DFT results

- LiCa3Ni4H12 (Im-3m, #229): DFT-r2SCAN calculated electronic band gap 0.0 eV
- W3C (R-3c): Meep, on r2SCAN wire-grid PER at 365 nm 40.8 dB, wire-grid transmission for the passed polarisation at 365 nm 63 %
- NaInSb3As (Pnma, #62), temperature: 600, bands: hse06, carriers: electrons, doping: 19: strained cells' stresses (r2SCAN) P-wave modulus (AMSET input) 44 GPa
- Cs7Ag4 (C2/m, #12): DFT-r2SCAN calculated electronic band gap 0.0 eV